DFT results

We ran r²SCAN on orthorhombic Al1 Ca1 Gd2 Mg1 N1 O11 Si3 in F222 and found that its modulus of rigidity is 98 GPa and its Young's modulus E is 245 GPa.
We ran r²SCAN on Ti2TaAl in I4/mmm and found that its modulus of rigidity is 67.2 GPa and its Young's modulus E is 174 GPa.